Computed values

film of orthorhombic Ni2Si (001) on tetragonal CuInTe2 (110) by r²SCAN+rVV10 with HSE06 band edges (remark: this method failed a lab check: a barrier's change between two metals on one substrate) => electron barrier height 0.208 eV, hole barrier height 0.623 eV